Calculated properties

InGaZnO4 (amorphous, quench rate = 270 K/ps), Ga atom (with a share of the trapped electrons; neighbours O at 1.85, 1.98, 2.02 and 2.20 Å; nearest metal In at 2.74 Å; 1.72 Å from the defect) at an O vacancy (charge 0; the missing O was bonded to 1 In, 2 Ga and 1 Zn; nearest metals In at 1.2 Å, Ga at 1.7 Å, Ga at 2.3 Å, Zn at 2.6 Å and In at 3.6 Å); r²SCAN ΔSCF (remark: not checked against measurements; a learned potential made the glass); Ga 2p core-level binding energy shift relative to the Ga average in the defect-free film -0.34 eV